[r2SCAN+rVV10] C₃H₁₀Cl₂N₂Pd in Pbcm, orthorhombic: CBM effective mass = 2.10 m_e
[r2SCAN+rVV10] Tl2SrPaBr8 in P2/m: CBM effective mass = 9.90 m_e